Q: What does PBEsol ΔSCF on r²SCAN+rVV10 geometries give for a Ta atom (in F4Ta; bonded to 4 F, and to Si of the surface) of reacted TaF5 (split into F4Ta (on Si) and F (on Si)) on bare Pnma-NiSi(010) (shortest cell edge along b) (surface concentration Γ = 0.89 nm⁻²) (remark: not checked against measurements; the thin slab distorts; the surface is metastable, as it has a lower form; other products may be lower; less sure for a transition metal in a compound)?
A: The Ta 4f7/2 BE shift from Ta with 5 bonded F neighbors in TaF5 vapor (WF of the adsorbate-free surface added) is -5.52 eV.

Q: What does r²SCAN ΔSCF on r²SCAN+rVV10 geometries give for a surface Ta atom (bonded to 3 N, and to Si and Cl of the adsorbate; level with the adsorbate-free surface's top heavy atom) beside reacted SiMe3Cl (split into C2H6Si (on Ta), CH3 (on Ta) and Cl (on Ta)) on bare θ-TaN(0001), ending in Ta (coverage 1.12 per nm²) (remark: its lab check passed, but had no case like this; the surface is metastable, as it has a lower form; other products may be lower)?
A: The Ta 4f7/2 binding energy shift relative to the substrate peak is -0.86 eV, the initial-state term of ΔE_B(Ta 4f7/2) relative to the substrate line is -0.45 eV and the final-state (screening) contribution to the Ta 4f7/2 binding energy shift from the substrate line is -0.41 eV.

Q: What does RPBE ΔSCF on r²SCAN+rVV10 geometries give for a Ta atom (bonded to 4 N, and to Ir of the surface) of intact adsorbed Ta(NtBu)(NEt2)3 on Ir(111) (clean surface) (surface concentration Γ = 0.63 nm⁻²) (remark: not checked against measurements; less sure for a transition metal in a compound)?
A: The core-level Ta 4f7/2 binding-energy shift (relative to Ta bonded to 4 N in gaseous Ta(NtBu)(NEt2)3, after adding the adsorbate-free surface's work function) is 0.56 eV.

Q: What does HSE06 ΔSCF on r²SCAN+rVV10 geometries give for a Ta atom (in C10H31N5Ta; bonded to 5 N, and to O of the surface) of reacted Ta(NMe2)5 (turned into C10H31N5Ta (with H from the slab, on O)) on hydroxylated anatase TiO2(001) surface (4.7 terminal OH/nm²) (surface concentration Γ = 0.78 nm⁻²) (remark: not checked against measurements; the real surface's full reconstruction is left out; other products may be lower; less sure for a transition metal in a compound)?
A: The ΔBE of Ta 4f7/2 vs. 5-fold N-coordinated Ta in gas-phase Ta(N(CH3)2)5 is 0.49 eV.

Task: estimate the RPBE ΔSCF on r²SCAN+rVV10 geometries result for a Ta atom (in Cl4Ta; bonded to 4 Cl, and to Ta of the surface) of the adsorbed product of the step TaCl5 → TaCl4* + Cl* on Ta(110) (clean surface) (surface concentration Γ = 0.81 nm⁻²) (remark: not checked against measurements; the product may have lower forms; less sure for a transition metal in a compound).
Answer: Ta 4f7/2 BE shift from Ta with 5 bonded Cl neighbors in TaCl5 vapor (WF of the adsorbate-free surface added) -5.58 eV

Task: estimate the HSE06 ΔSCF on r²SCAN+rVV10 geometries result for a Ta atom (in C12H29N3Ta; bonded to 3 N, and to 2 O of the surface) of the adsorbed product of the step O-H* + Ta(NtBu)(NEt2)3 → O-Ta(NtBu)(NEt2)2* + HNEt2 on hydroxylated monoclinic ZrO2(-111), with 4.5 bridging OH per nm² (coverage 0.75 per nm²) (remark: not checked against measurements; the product may have lower forms; less sure for a transition metal in a compound).
Answer: core-level Ta 4f7/2 binding-energy shift (relative to Ta bonded to 4 N in gaseous Ta(NtBu)(NEt2)3) 0.56 eV

Q: What does HSE06 ΔSCF on r²SCAN+rVV10 geometries give for a Ta atom (bonded to 5 Cl, and to O of the surface) of intact adsorbed TaCl5 on β-Si3N4 (0001) with surface densities of 6.0 nm⁻² for OH and 6.0 nm⁻² for NH (surface concentration Γ = 0.67 nm⁻²) (remark: not checked against measurements; the surface is metastable, as it has a lower form; a bond of the surface opens; less sure, as electrons probably drifted into a level that the hole pulls down; less sure for a transition metal in a compound)?
A: The ΔE_B(Ta 4f7/2) relative to Ta bound to 5 Cl in TaCl5(g) is -1.49 eV.